First-principles data

Ca2RhIr3Sn4 (C222), Pb substituting for Sn (site 2 of 3), 1 in 12 | r2SCAN+SOC | density of states within about 0.4 eV of the Fermi level 0.472 states/eV per atom
Au2Ag7InSn2 (P3m1), neutral Au vacancy (next to 6 Ag and 6 Au), 48-atom cell | DFT (PBEsol) | density of states within about 0.4 eV of the Fermi level 0.302 states/eV per atom
Ruddlesden-Popper barium orthostannate, point defect Bi_Sn, 1/5 substitution | r2SCAN meta-GGA | net spin moment of the cell 1 μB | largest spin moment on one atom 0.220 μB
Ba-Ag-Cu compound Ba2AgCu (P-1, triclinic), point defect C_i^×, supercell size: 32 atoms, reference: pure elements | r2SCAN meta-GGA | formation energy 1.3 eV
Ti4CoGe3 (I4/mcm), (101) surface, 4.4 Å film | DFT (PBEsol) | computed band gap 0.0 eV
Hf2S2SeTe (P1, triclinic) | HISS | density of states within about 0.4 eV of the Fermi level 0.088 states/eV per atom
CuC4N2H4Cl2 (C2/m), sheet, 1 layer | PBEsol+SOC | ionization energy 5.4 eV
V-Ir compound V9Ir (C2/m, monoclinic), (110) face, t_film = 7.9 Å | HSE06 hybrid DFT | density of states within about 0.2 eV of the Fermi level 0.723 states/eV per atom
LaMo2Si2C (P4/mmm, tetragonal) | DFT-LDA (remark: doubtful: it includes the strain energy of another functional's geometry) | formation energy -0.5 eV per atom
LiH2SeI (Pmma, orthorhombic), point defect H_i^×, 40 atoms per supercell | DFT (PBEsol) | computed widest gap near the Fermi level 2.152 eV | computed gap between filled and empty levels 0.574 eV
Sr-In-Al compound Sr6InAl (I4/mmm, tetragonal) | DFT (PBEsol) | elastic constant C33 24.31 GPa | elastic constant C44 14.02 GPa | Poisson's ratio (Hill average) 0.239 | longitudinal speed of sound in a polycrystal 3.168 km/s | transverse speed of sound in a polycrystal 1.855 km/s | elastic Debye temperature 177.1 K
MgHOF (Pnma, orthorhombic), point defect Cl_O, 1/8 substitution | SevenNet-0 (machine-learned potential) | substitution energy 3.9 eV
magnesium zinc oxide (MgZnO2) (Pmma, orthorhombic), (100) face, t_film = 6.4 Å | vdW-DF2 | electron affinity 3.4 eV
Zr2O2TeS (Imma) | HSE06+D3 | density 5.608 g/cm³ | mean distance to the nearest neighbour 2.396 Å | lattice constant a 4.971 Å | lattice constant b 4.977 Å | lattice constant c 17.91 Å | mean distance from Te to its 12 nearest neighbours 3.339 Å
Rh3Pt (P4/mmm), (110) surface, 3.8 Å film | PET-OMat-S (machine-learned potential) | surface energy 2.2 J/m²
rubidium palladium silver fluoride (Rb2PdAgF6) (I4/mmm, tetragonal), point defect V_F^× (site 1 of 2), 30 atoms per supercell | DFT (PBEsol) | density of states within about 0.4 eV of the Fermi level 0.226 states/eV per atom